Simulation summary

TPSSh run on SrBi2TiO6 (R3, no. 146), 6 GPa finished: theoretical lowest direct bandgap = 3.750 eV
PBEsol run on Pd4Ag (R-3m, no. 166), uniaxial [11-20] strain of -2% finished: atomic volume = 15 Å^3/atom
r2SCAN+D3(BJ) run on Ga2SSeTe (Pm, no. 6) finished: mean Ga-site bond distance (CN = 6) = 2.753 angstrom
rev-vdW-DF2 run on ZrOI2 (R3m, no. 160) finished: Voigt–Reuss–Hill shear modulus = 20.83 GPa, modulus of elasticity (Hill average) = 54.22 GPa, C11 = 150.9 GPa, C12 = 72.94 GPa, C13 = 9.91 GPa
r2SCAN run on TlMgSbBr6 (P312, no. 149), 1 GPa finished: atomic volume = 33 Å^3/atom
HSE06 run on orthorhombic potassium niobate, sheared by +1.5% between the [001] and [100] axes (remark: doubtful: the cells may differ in a second way, such as a distortion that only some of them made, so their differences needn't come from the stated change) finished: theoretical lowest direct bandgap = 4.622 eV
HSE06 run on Ba2UP2O10 (C2/m), +2.25% biaxial strain in the (100) plane, other dimensions held finished: theoretical lowest direct bandgap = 4.319 eV, strain energy Es = 4.784 meV atom⁻¹, mean biaxial stress (tension positive) = 2.000 GPa
AM05 run on Hf2ZrPbO8 (P-42m, no. 111) finished: theoretical VBM–CBM gap = 2.4 eV
PBEsol run on WNi2 (I4/mmm, no. 139) (remark: without LO-TO splitting) finished: ω_max(Γ) = 262 1/cm
PBEsol run on keatite (silica), uniaxial [001] strain of +0.75% (remark: doubtful) finished: hole conductivity effective mass (directional harmonic mean) = 3.028 m₀
r2SCAN50 run on BaNiO2 (Cmcm) finished: theoretical VBM–CBM gap = 6.7 eV
r2SCAN run on TaMnPtRh (I-4m2, no. 119) finished: total magnetic moment per atom = 0.0 μB per atom
rVV10 run on 1T-Gd2CCl2 (P-3m1) finished: largest single-site spin moment (m_max) = 6.930 Bohr magnetons
PBE+U run on Gd10CoSnSb4 (I422) finished: atomic volume = 28 Å^3/atom
SevenNet-l3i5 (machine-learned potential) run on Ta2MoCrN4 (P-6m2) finished: wavenumber of the lowest-lying optical phonon at the Brillouin zone centre (negative if imaginary) = 26.86 1/cm
r2SCAN run on MnReIr8 (P4/m, no. 83), spin spiral, turn angle 120° finished: total magnetic moment per atom = 0.0 μB per atom